Formula	Space group	Method	Result
Au₃GePd₁₂	P4/mmm	DFT-r2SCAN	states at the Fermi level 0.96 per eV per atom
CuLa₄Pt₃	Pmm2	DFT-r2SCAN	nearest neighbours (Pt–Cu) 2.83 Å; nearest neighbours (La–Pt) 3.00 Å
AgNiSb₄	P2₁/c	DFT-r2SCAN	calculated band gap 0.00 eV
SrPtAl4	Cmcm	DFT-r2SCAN	states at the Fermi level per eV per atom of its element (Sr 4d) 0.32; states at the Fermi level per eV per atom of its element (Pt 5d) 0.12; states at the Fermi level per eV per atom of its element (Al 3p) 0.24